AgCuCoF6 (Pc) by r²SCAN+U -> largest atomic magnetic moment 3.03 μB, magnetization 0.00 T, E(lowest non-FM order) − E(FM) -72 meV per magnetic atom